{"compound": "CSi3", "space_group": "P-4m2", "method": "DFT (PBEsol)", "volume per atom [Å3/atom]": 15}
{"compound": "orthorhombic ordered W0.75Mo0.25Se2", "space_group": "Pmm2", "method": "SevenNet-l3i5+D3(BJ) (machine-learned potential)", "volume per atom [Å3/atom]": 20}